Simulation summary

Formula & Space group & Method & 4p-projected electron count per Ga site in the occupied bands & Barycentre of the filled part of the Ga 4p band referenced to the Fermi energy [eV] \\
\hline
MoRu6Ga5 & Immm & r²SCAN & 2.1 & -4.01 \\